Relaxed structures from a DFT study of interstitial N at the coincidence interface of C54 TiSi2(001) with N-terminated TiN(111)

They can include metastable forms and reference structures, such as a clean host or a free molecule. Learned potentials proposed many of the starting structures, and made any amorphous part.

A slab (N77Si80Ti97), relaxed in r2SCAN with the first 59 atoms held:
254
Lattice="11.873 4.1324 0 2.3153 12.3972 0 0 0 33.91" pbc="T T F"
Ti 6.746 12.921 12.448
Ti 1.578 0.713 12.522
Ti 6.043 2.951 12.542
Ti 7.681 5.336 12.515
Ti 4.798 5.538 12.549
Ti 12.162 7.48 12.549
Ti 9.275 7.725 12.517
Ti 6.421 7.929 12.505
Ti 3.5 8.15 12.505
Ti 7.993 10.312 12.549
Ti 5.175 10.5 12.481
Ti 3.167 3.127 12.57
Ti 10.599 5.1 12.567
Ti 1.856 5.755 12.616
Ti 10.864 10.109 12.579
Ti 2.295 10.737 12.608
Ti 12.488 12.507 12.615
Ti 9.603 12.75 12.583
Ti 11.27 15.127 12.567
N 4.554 2.164 13.589
N 1.678 2.338 13.645
N 10.671 6.753 13.614
N 7.794 7.007 13.595
N 2.052 7.411 13.627
N 6.182 4.607 13.705
N 6.521 9.55 13.667
N 10.901 11.841 13.749
N 5.36 12.186 13.702
N 9.073 4.479 13.825
N 9.327 9.389 13.814
N 3.772 9.729 13.78
N 8.017 12.063 13.768
N 2.46 12.357 13.805
N 9.78 14.42 13.758
N 12.162 9.112 13.855
N 12.675 14.261 13.866
N 3.288 4.793 14.218
N 4.884 7.175 14.187
Si 6.691 12.444 15.05
Si 4.202 8.616 15.145
Ti 4.228 11.303 15.128
Ti 9.151 11.1 15.164
Ti 4.386 2.995 15.349
Si 9.044 5.598 15.298
Si 4.327 5.831 15.348
Ti 6.818 7.095 15.321
Ti 11.35 15.359 15.311
Si 1.913 1.937 15.376
Si 6.701 4.378 15.406
Ti 11.506 7.205 15.37
Si 9.211 8.439 15.38
Si 6.61 9.917 15.395
Si 11.436 12.152 15.444
Si 13.279 13.705 15.445
Si 9.079 14.273 15.39
Si 11.72 4.642 15.452
Ti 1.909 7.104 15.523
Si 11.635 9.757 15.483
Si 2.072 4.324 15.581
N 0.057 0.026 6.519
N 4.558 2.206 6.512
N 1.672 2.425 6.52
N 9.057 4.37 6.523
N 6.173 4.591 6.523
N 3.288 4.813 6.53
N 10.67 6.77 6.522
N 7.788 6.982 6.512
N 4.901 7.196 6.518
N 2.02 7.417 6.542
N 12.283 9.168 6.538
N 9.409 9.379 6.518
N 6.522 9.592 6.503
N 3.632 9.807 6.517
N 11.026 11.769 6.539
N 8.146 11.99 6.509
N 5.254 12.208 6.5
N 12.634 14.158 6.536
N 9.763 14.379 6.526
Ti 3.053 1.477 7.331
Ti 12.047 5.822 7.349
Ti 9.166 6.039 7.343
Ti 6.284 6.261 7.342
Ti 7.902 8.651 7.332
Ti 5.017 8.867 7.333
Ti 9.516 11.044 7.348
Ti 6.636 11.263 7.318
Ti 3.754 11.476 7.332
Ti 8.252 13.658 7.337
Ti 7.55 3.651 7.351
Ti 4.667 3.87 7.351
Ti 1.787 4.086 7.361
Ti 3.4 6.478 7.363
Ti 10.783 8.431 7.354
Ti 2.137 9.083 7.37
Ti 12.396 10.827 7.383
Ti 11.133 13.433 7.368
Ti 12.748 15.825 7.355
N 1.56 0.751 8.874
N 6.064 2.924 8.876
N 3.172 3.152 8.881
N 10.56 5.099 8.886
N 7.687 5.312 8.879
N 4.786 5.532 8.894
N 1.904 5.752 8.906
N 12.167 7.501 8.886
N 9.288 7.712 8.881
N 6.401 7.917 8.867
N 3.519 8.138 8.885
N 10.9 10.106 8.91
N 8.029 10.32 8.868
N 5.136 10.54 8.858
N 2.256 10.748 8.889
N 12.513 12.495 8.912
N 9.646 12.714 8.892
N 6.759 12.938 8.865
N 11.266 15.103 8.9
Ti 4.561 2.233 10.019
Ti 1.671 2.424 10.042
Ti 9.066 4.372 10.035
Ti 10.676 6.762 10.038
Ti 7.778 6.968 10.024
Ti 4.897 7.192 10.023
Ti 9.405 9.376 10.03
Ti 6.518 9.589 10.017
Ti 3.638 9.8 10.036
Ti 8.146 11.988 10.008
Ti 5.25 12.2 9.986
Ti 9.764 14.391 10.037
Ti 6.174 4.596 10.07
Ti 3.294 4.816 10.069
Ti 2.022 7.401 10.095
Ti 12.289 9.164 10.065
Ti 11.026 11.773 10.091
Ti 2.378 12.409 10.06
Ti 12.65 14.152 10.068
N 6.644 11.252 11.228
N 3.058 1.486 11.259
N 7.57 3.651 11.299
N 4.665 3.881 11.309
N 1.793 4.09 11.32
N 12.067 5.813 11.29
N 9.186 6.041 11.294
N 6.273 6.252 11.291
N 3.397 6.466 11.327
N 10.784 8.451 11.298
N 7.893 8.651 11.267
N 5.026 8.847 11.255
N 2.135 9.081 11.327
N 9.499 11.059 11.322
N 3.772 11.46 11.295
N 11.13 13.45 11.332
N 8.259 13.67 11.264
N 12.772 15.82 11.328
N 12.388 10.828 11.353
Ti 3.098 9.154 17.375
Ti 7.899 9.157 17.44
Si 7.862 11.892 17.41
Ti 5.546 13.332 17.412
Ti 10.285 5.034 17.462
Ti 5.526 5.08 17.499
Si 3.234 6.425 17.526
Si 5.502 7.821 17.488
Si 10.283 10.527 17.517
Si 5.526 10.667 17.48
Si 3.071 11.874 17.463
Ti 10.241 13.291 17.454
Si 12.655 14.775 17.516
Si 0.864 2.327 17.613
Si 5.581 2.338 17.577
Si 3.188 3.635 17.581
Si 7.855 3.643 17.556
Si 7.987 6.453 17.556
Si 10.262 7.729 17.566
Ti 12.713 9.166 17.662
Si 12.582 11.846 17.689
Ti 3.172 5.058 19.629
Si 3.166 7.785 19.614
Si 7.884 7.785 19.636
Ti 5.53 9.209 19.622
Ti 10.314 9.162 19.641
Si 3.2 10.565 19.575
Si 7.937 10.571 19.593
Si 5.455 11.931 19.645
Si 10.253 11.886 19.644
Ti 7.879 13.28 19.624
Ti 0.829 0.86 19.677
Si 3.204 2.281 19.73
Si 5.469 3.645 19.681
Si 10.188 3.667 19.651
Ti 7.886 5.055 19.706
Si 10.346 6.413 19.655
Si 5.537 6.518 19.657
Ti 12.617 13.348 19.661
Si 10.248 14.711 19.676
Si 0.831 3.575 19.75
Si 12.743 10.593 19.771
Si 2.136 8.658 21.632
Si 11.427 5.508 21.739
Si 11.534 8.578 21.717
Si 9.091 9.805 21.746
Si 6.61 13.794 21.748
Ti 13.762 15.335 21.728
Si 4.355 4.635 21.769
Si 1.976 5.443 21.816
Si 6.625 5.811 21.816
Ti 9.099 7.068 21.784
Si 6.779 8.551 21.777
Si 4.321 9.993 21.772
Ti 6.744 11.233 21.782
Si 9.065 12.559 21.779
Si 11.386 13.969 21.843
Ti 6.679 2.993 21.882
Si 9.072 4.37 21.858
Ti 11.483 11.225 21.881
Ti 1.958 2.855 22.011
Ti 4.324 7.217 21.953
Si 4.344 12.513 21.952
Si 4.474 3.06 23.416
Si 1.81 7.168 23.435
Si 11.245 7.029 23.519
Si 11.273 4.088 23.931
Si 6.784 4.647 23.87
Si 9.164 8.495 23.885
Si 4.886 9.092 23.92
Si 11.691 9.69 23.945
Si 1.986 9.895 23.871
Si 7.135 9.861 23.919
Ti 9.382 11.127 23.933
Si 9.214 13.688 23.855
Si 8.981 5.695 24.009
Ti 6.758 7.262 24.004
Ti 11.267 15.346 24.027
Si 11.597 12.75 24.055
Ti 2.732 4.846 24.243
Ti 5.526 13.415 24.184
Si 1.311 2.812 25.08
Si 4.996 5.553 25.415
Ti 3.261 7.69 25.376
Ti 5.93 2.965 25.47
N 1.891 1.214 25.557
Si 7.684 12.802 25.601
Si 3.665 10.127 25.708
Ti 10.934 8.152 25.821
Si 3.067 12.352 25.917
Ti 10.213 4.868 26.108
Ti 7.532 5.511 26.135
Si 8.211 8.159 26.075
Ti 10.226 13.062 26.14
Ti 12.897 14.375 26.17
Si 10.813 10.546 26.362
Si 8.456 10.686 26.422
Si 12.695 11.934 26.418
Si 8.329 3.144 26.639
Si 9.47 6.819 27.449

A slab (N76Si80Ti97), relaxed in r2SCAN with the first 59 atoms held:
253
Lattice="11.873 4.1324 0 2.3153 12.3972 0 0 0 33.91" pbc="T T F"
Ti 6.746 12.921 12.448
Ti 1.578 0.713 12.522
Ti 6.043 2.951 12.542
Ti 7.681 5.336 12.515
Ti 4.798 5.538 12.549
Ti 12.162 7.48 12.549
Ti 9.275 7.725 12.517
Ti 6.421 7.929 12.505
Ti 3.5 8.15 12.505
Ti 7.993 10.312 12.549
Ti 5.175 10.5 12.481
Ti 3.167 3.127 12.57
Ti 10.599 5.1 12.567
Ti 1.856 5.755 12.616
Ti 10.864 10.109 12.579
Ti 2.295 10.737 12.608
Ti 12.488 12.507 12.615
Ti 9.603 12.75 12.583
Ti 11.27 15.127 12.567
N 4.554 2.164 13.589
N 1.678 2.338 13.645
N 10.671 6.753 13.614
N 7.794 7.007 13.595
N 2.052 7.411 13.627
N 6.182 4.607 13.705
N 6.521 9.55 13.667
N 10.901 11.841 13.749
N 5.36 12.186 13.702
N 9.073 4.479 13.825
N 9.327 9.389 13.814
N 3.772 9.729 13.78
N 8.017 12.063 13.768
N 2.46 12.357 13.805
N 9.78 14.42 13.758
N 12.162 9.112 13.855
N 12.675 14.261 13.866
N 3.288 4.793 14.218
N 4.884 7.175 14.187
Si 6.691 12.444 15.05
Si 4.202 8.616 15.145
Ti 4.228 11.303 15.128
Ti 9.151 11.1 15.164
Ti 4.386 2.995 15.349
Si 9.044 5.598 15.298
Si 4.327 5.831 15.348
Ti 6.818 7.095 15.321
Ti 11.35 15.359 15.311
Si 1.913 1.937 15.376
Si 6.701 4.378 15.406
Ti 11.506 7.205 15.37
Si 9.211 8.439 15.38
Si 6.61 9.917 15.395
Si 11.436 12.152 15.444
Si 13.279 13.705 15.445
Si 9.079 14.273 15.39
Si 11.72 4.642 15.452
Ti 1.909 7.104 15.523
Si 11.635 9.757 15.483
Si 2.072 4.324 15.581
N 0.057 0.026 6.519
N 4.558 2.206 6.512
N 1.672 2.425 6.519
N 9.057 4.37 6.523
N 6.173 4.591 6.523
N 3.288 4.813 6.53
N 10.67 6.77 6.522
N 7.788 6.981 6.512
N 4.9 7.196 6.518
N 2.019 7.417 6.542
N 12.283 9.168 6.538
N 9.408 9.379 6.518
N 6.522 9.592 6.503
N 3.632 9.807 6.517
N 11.026 11.769 6.539
N 8.145 11.99 6.509
N 5.254 12.208 6.5
N 12.634 14.158 6.536
N 9.763 14.379 6.526
Ti 3.053 1.476 7.331
Ti 12.047 5.822 7.349
Ti 9.166 6.039 7.343
Ti 6.284 6.261 7.342
Ti 7.902 8.651 7.332
Ti 5.017 8.867 7.332
Ti 9.516 11.044 7.348
Ti 6.636 11.263 7.318
Ti 3.754 11.476 7.332
Ti 8.251 13.658 7.337
Ti 7.55 3.651 7.351
Ti 4.666 3.869 7.351
Ti 1.787 4.086 7.361
Ti 3.4 6.478 7.363
Ti 10.783 8.431 7.354
Ti 2.137 9.083 7.37
Ti 12.395 10.827 7.383
Ti 11.133 13.433 7.368
Ti 12.748 15.825 7.355
N 1.559 0.751 8.874
N 6.064 2.924 8.876
N 3.172 3.152 8.881
N 10.56 5.099 8.886
N 7.687 5.311 8.879
N 4.786 5.532 8.894
N 1.904 5.752 8.906
N 12.167 7.501 8.886
N 9.288 7.712 8.881
N 6.401 7.917 8.867
N 3.519 8.138 8.885
N 10.9 10.106 8.91
N 8.028 10.32 8.868
N 5.136 10.54 8.858
N 2.256 10.748 8.89
N 12.513 12.495 8.912
N 9.646 12.714 8.892
N 6.759 12.938 8.865
N 11.266 15.103 8.9
Ti 4.561 2.233 10.019
Ti 1.671 2.424 10.042
Ti 9.066 4.372 10.034
Ti 10.676 6.762 10.038
Ti 7.778 6.968 10.023
Ti 4.897 7.191 10.023
Ti 9.405 9.376 10.03
Ti 6.518 9.589 10.017
Ti 3.638 9.8 10.036
Ti 8.146 11.988 10.008
Ti 5.25 12.2 9.986
Ti 9.764 14.391 10.037
Ti 6.174 4.596 10.07
Ti 3.294 4.815 10.069
Ti 2.022 7.401 10.095
Ti 12.288 9.165 10.065
Ti 11.026 11.773 10.091
Ti 2.378 12.409 10.06
Ti 12.65 14.152 10.068
N 6.644 11.252 11.228
N 3.058 1.486 11.259
N 7.57 3.651 11.299
N 4.665 3.881 11.309
N 1.793 4.09 11.32
N 12.067 5.813 11.29
N 9.186 6.041 11.294
N 6.273 6.252 11.291
N 3.397 6.466 11.327
N 10.784 8.451 11.299
N 7.893 8.651 11.267
N 5.026 8.847 11.256
N 2.135 9.08 11.327
N 9.499 11.059 11.322
N 3.772 11.46 11.295
N 11.13 13.45 11.332
N 8.259 13.67 11.264
N 12.772 15.82 11.328
N 12.388 10.828 11.353
Ti 3.099 9.149 17.369
Ti 7.899 9.163 17.441
Si 7.862 11.897 17.418
Ti 5.545 13.333 17.417
Ti 10.284 5.037 17.453
Ti 5.527 5.078 17.504
Si 3.234 6.418 17.528
Si 5.503 7.818 17.484
Si 10.284 10.533 17.521
Si 5.529 10.672 17.48
Si 3.075 11.874 17.455
Ti 10.24 13.292 17.456
Si 12.652 14.772 17.511
Si 0.864 2.336 17.611
Si 5.581 2.335 17.585
Si 3.187 3.636 17.587
Si 7.853 3.642 17.555
Si 7.989 6.455 17.552
Si 10.263 7.738 17.563
Ti 12.715 9.168 17.661
Si 12.58 11.842 17.691
Si 10.186 3.673 19.629
Ti 3.181 5.056 19.644
Si 10.346 6.414 19.643
Si 3.18 7.778 19.607
Si 7.883 7.787 19.628
Ti 5.537 9.206 19.612
Ti 10.314 9.167 19.645
Si 3.202 10.56 19.554
Si 7.928 10.58 19.603
Si 10.241 11.891 19.65
Ti 7.868 13.284 19.645
Ti 0.833 0.857 19.662
Si 3.206 2.28 19.742
Si 0.836 3.579 19.747
Si 5.467 3.642 19.694
Ti 7.888 5.058 19.703
Si 5.545 6.52 19.664
Si 5.451 11.929 19.655
Ti 12.617 13.346 19.661
Si 10.237 14.71 19.679
Si 12.75 10.586 19.777
Si 2.126 8.619 21.622
Si 11.414 5.484 21.711
Si 11.538 8.572 21.713
Si 4.313 9.982 21.732
Ti 13.756 15.317 21.683
Si 9.096 4.383 21.843
Si 4.367 4.62 21.808
Si 1.995 5.428 21.836
Si 6.636 5.817 21.821
Ti 9.105 7.09 21.765
Si 6.794 8.556 21.769
Si 9.099 9.828 21.754
Ti 6.728 11.23 21.81
Si 9.062 12.579 21.798
Si 6.581 13.782 21.785
Si 11.38 13.983 21.832
Ti 6.688 3.007 21.897
Ti 11.486 11.236 21.877
Ti 1.936 2.839 22.011
Ti 4.328 7.21 21.966
Si 4.292 12.504 21.96
Si 4.476 3.019 23.454
Si 11.219 6.986 23.501
Si 1.824 7.142 23.464
Si 1.978 9.835 23.808
Si 11.513 4.02 23.926
Si 6.832 4.678 23.883
Si 9.22 8.518 23.867
Si 4.952 9.123 23.867
Si 11.728 9.717 23.925
Si 7.2 9.876 23.948
Ti 9.414 11.157 23.943
Si 9.241 13.726 23.875
Si 9.031 5.712 23.977
Ti 6.814 7.289 24.012
Si 11.609 12.764 24.043
Ti 11.359 15.379 24.012
Ti 5.463 13.381 24.186
Ti 2.778 4.83 24.272
Si 1.301 2.69 24.944
Ti 3.318 7.742 25.34
Si 5.075 5.6 25.419
Ti 6 3.018 25.493
Si 3.68 10.263 25.517
Si 7.687 12.859 25.638
Ti 11.024 8.19 25.788
Si 3.405 12.64 25.803
Ti 10.43 5.01 26.013
Ti 7.645 5.57 26.128
Si 8.29 8.228 26.077
Ti 10.28 13.123 26.148
Ti 13.02 14.481 26.116
Si 10.886 10.597 26.365
Si 8.52 10.751 26.443
Si 12.759 12.026 26.369
Si 8.475 3.222 26.617
Si 9.561 6.876 27.43

A slab (N77Si80Ti97), relaxed in r2SCAN with the first 59 atoms held:
254
Lattice="11.873 4.1324 0 2.3153 12.3972 0 0 0 33.91" pbc="T T F"
Ti 6.746 12.921 12.448
Ti 1.578 0.713 12.522
Ti 6.043 2.951 12.542
Ti 7.681 5.336 12.515
Ti 4.798 5.538 12.549
Ti 12.162 7.48 12.549
Ti 9.275 7.725 12.517
Ti 6.421 7.929 12.505
Ti 3.5 8.15 12.505
Ti 7.993 10.312 12.549
Ti 5.175 10.5 12.481
Ti 3.167 3.127 12.57
Ti 10.599 5.1 12.567
Ti 1.856 5.755 12.616
Ti 10.864 10.109 12.579
Ti 2.295 10.737 12.608
Ti 12.488 12.507 12.615
Ti 9.603 12.75 12.583
Ti 11.27 15.127 12.567
N 4.554 2.164 13.589
N 1.678 2.338 13.645
N 10.671 6.753 13.614
N 7.794 7.007 13.595
N 2.052 7.411 13.627
N 6.182 4.607 13.705
N 6.521 9.55 13.667
N 10.901 11.841 13.749
N 5.36 12.186 13.702
N 9.073 4.479 13.825
N 9.327 9.389 13.814
N 3.772 9.729 13.78
N 8.017 12.063 13.768
N 2.46 12.357 13.805
N 9.78 14.42 13.758
N 12.162 9.112 13.855
N 12.675 14.261 13.866
N 3.288 4.793 14.218
N 4.884 7.175 14.187
Si 6.691 12.444 15.05
Si 4.202 8.616 15.145
Ti 4.228 11.303 15.128
Ti 9.151 11.1 15.164
Ti 4.386 2.995 15.349
Si 9.044 5.598 15.298
Si 4.327 5.831 15.348
Ti 6.818 7.095 15.321
Ti 11.35 15.359 15.311
Si 1.913 1.937 15.376
Si 6.701 4.378 15.406
Ti 11.506 7.205 15.37
Si 9.211 8.439 15.38
Si 6.61 9.917 15.395
Si 11.436 12.152 15.444
Si 13.279 13.705 15.445
Si 9.079 14.273 15.39
Si 11.72 4.642 15.452
Ti 1.909 7.104 15.523
Si 11.635 9.757 15.483
Si 2.072 4.324 15.581
N 4.889 7.186 4.346
N 4.901 7.215 5.439
N 0.057 0.021 6.504
N 4.56 2.223 6.512
N 1.676 2.425 6.503
N 9.055 4.368 6.51
N 10.667 6.77 6.505
N 12.282 9.168 6.525
N 9.388 9.37 6.52
N 6.464 9.548 6.545
N 11.024 11.766 6.523
N 8.141 11.987 6.495
N 5.254 12.206 6.489
N 12.648 14.144 6.535
N 9.762 14.377 6.51
N 6.165 4.654 6.559
N 3.306 4.883 6.57
N 7.722 6.96 6.554
N 2.081 7.387 6.582
N 3.679 9.761 6.556
Ti 3.058 1.479 7.33
Ti 7.558 3.633 7.342
Ti 12.047 5.821 7.342
Ti 9.182 6.032 7.336
Ti 9.511 11.04 7.345
Ti 6.64 11.273 7.312
Ti 3.749 11.489 7.327
Ti 8.249 13.66 7.334
Ti 4.666 3.882 7.369
Ti 1.777 4.074 7.351
Ti 10.776 8.432 7.352
Ti 7.889 8.642 7.357
Ti 2.144 9.074 7.39
Ti 12.378 10.825 7.374
Ti 11.135 13.429 7.364
Ti 12.749 15.817 7.353
Ti 6.392 6.181 7.574
Ti 3.285 6.423 7.597
Ti 5.022 8.987 7.558
N 7.672 5.318 8.843
N 5.133 10.527 8.824
N 6.756 12.926 8.843
N 1.557 0.741 8.85
N 6.059 2.924 8.868
N 3.174 3.149 8.872
N 10.552 5.105 8.861
N 4.788 5.546 8.886
N 1.913 5.756 8.871
N 12.175 7.504 8.861
N 9.288 7.715 8.874
N 6.381 7.909 8.859
N 3.533 8.126 8.878
N 10.909 10.11 8.886
N 8.029 10.315 8.862
N 2.251 10.747 8.881
N 12.515 12.498 8.903
N 9.644 12.713 8.875
N 11.256 15.108 8.876
Ti 4.559 2.22 10.015
Ti 1.671 2.42 10.041
Ti 9.05 4.387 10.03
Ti 10.678 6.764 10.035
Ti 9.419 9.381 10.028
Ti 8.148 11.985 10.009
Ti 5.244 12.179 9.984
Ti 9.761 14.39 10.037
Ti 6.154 4.583 10.097
Ti 3.309 4.796 10.106
Ti 7.785 6.992 10.063
Ti 4.895 7.192 10.076
Ti 2.024 7.426 10.125
Ti 12.306 9.168 10.062
Ti 6.539 9.574 10.051
Ti 3.614 9.797 10.075
Ti 11.026 11.777 10.092
Ti 2.373 12.41 10.057
Ti 12.638 14.161 10.062
N 6.643 11.254 11.23
N 3.057 1.477 11.251
N 7.573 3.648 11.3
N 4.664 3.869 11.324
N 1.791 4.085 11.32
N 12.066 5.814 11.282
N 9.193 6.04 11.296
N 6.275 6.249 11.301
N 3.392 6.464 11.337
N 10.793 8.456 11.292
N 7.905 8.658 11.282
N 5.027 8.849 11.266
N 2.121 9.089 11.343
N 9.502 11.059 11.317
N 3.767 11.463 11.297
N 11.126 13.453 11.327
N 8.258 13.665 11.259
N 12.762 15.825 11.32
N 12.387 10.828 11.355
Ti 3.097 9.143 17.375
Ti 7.9 9.152 17.427
Si 3.058 11.847 17.445
Si 7.864 11.905 17.403
Ti 5.544 13.338 17.39
Ti 10.285 5.034 17.461
Ti 5.527 5.076 17.514
Si 3.236 6.416 17.536
Si 5.5 7.81 17.504
Si 10.285 10.532 17.512
Si 5.512 10.643 17.457
Ti 10.244 13.297 17.456
Si 12.648 14.77 17.52
Si 5.586 2.344 17.597
Si 0.863 2.351 17.589
Si 3.189 3.648 17.584
Si 7.851 3.643 17.567
Si 7.985 6.449 17.563
Si 10.256 7.731 17.558
Ti 12.715 9.176 17.662
Si 12.586 11.852 17.696
Si 7.966 10.561 19.54
Ti 0.794 0.862 19.603
Si 3.187 7.775 19.622
Si 7.88 7.784 19.636
Ti 5.54 9.217 19.631
Ti 10.325 9.165 19.632
Si 3.195 10.55 19.582
Si 5.466 11.927 19.56
Si 10.267 11.897 19.645
Ti 7.851 13.281 19.65
Si 3.211 2.283 19.718
Si 0.831 3.573 19.729
Si 5.45 3.635 19.728
Si 10.186 3.673 19.655
Ti 3.188 5.047 19.662
Ti 7.882 5.057 19.726
Si 10.334 6.42 19.651
Si 5.54 6.512 19.692
Ti 12.622 13.356 19.672
Si 10.229 14.717 19.696
Si 12.76 10.597 19.778
Si 2.143 8.648 21.627
Si 11.392 5.482 21.707
Si 11.559 8.603 21.697
Si 9.123 9.829 21.741
Ti 6.795 11.222 21.652
Si 4.279 12.536 21.677
Ti 13.775 15.336 21.742
Si 2.019 5.437 21.842
Si 6.639 5.843 21.84
Ti 9.111 7.097 21.791
Si 6.809 8.581 21.788
Si 4.356 9.984 21.81
Si 9.096 12.6 21.772
Si 6.517 13.739 21.819
Ti 6.662 3.016 21.923
Si 9.091 4.397 21.879
Si 4.358 4.587 21.904
Ti 11.5 11.249 21.886
Si 11.39 14.007 21.852
Ti 1.942 2.843 21.997
Ti 4.33 7.231 21.992
Si 11.29 7.049 23.479
Si 1.829 7.167 23.453
Si 4.274 2.854 23.566
Si 6.794 4.723 23.901
Si 9.181 8.556 23.882
Si 11.746 9.713 23.941
Si 1.979 9.758 23.852
Si 7.124 9.981 23.89
Ti 9.42 11.18 23.904
Ti 5.254 12.08 23.931
Si 9.2 13.746 23.862
Si 9.034 5.724 24.031
Ti 6.799 7.334 24.027
Ti 11.313 15.392 24.041
Si 4.883 9.218 24.061
Si 11.572 12.787 24.078
Si 13.843 16.305 24.085
Ti 2.85 4.917 24.253
Si 1.553 2.705 24.665
Ti 3.237 7.843 25.391
Si 7.493 12.858 25.439
Ti 5.938 3.074 25.487
Si 5.068 5.685 25.457
Si 3.572 10.444 25.632
Si 1.108 0.517 25.813
Ti 11.042 8.157 25.788
Ti 10.35 4.893 26.132
Si 8.291 8.261 26.093
Ti 10.135 13.077 26.135
Ti 12.859 14.379 26.111
Ti 7.612 5.579 26.159
Si 10.786 10.554 26.346
Si 8.425 10.789 26.362
Si 12.65 11.97 26.426
Si 8.358 3.186 26.648
Si 9.562 6.863 27.412
